DFT results

F diffusion in bulk bcc Mo was studied in PBEsol (remark: the same calculation in r2SCAN missed its lab check), where its migration barrier of the interstitial F equals 0.24 eV.